We ran Meep, on r²SCAN+U with the gap of HSE06 on MgMnF6 (R-3) (gap: HSE06, wavelength: 226, period: 91, width: 27, height: 137) and found that its WGP extinction ratio at 226 nm is 1.3 dB and its TM transmittance of the wire-grid polarizer at 226 nm is 93 %.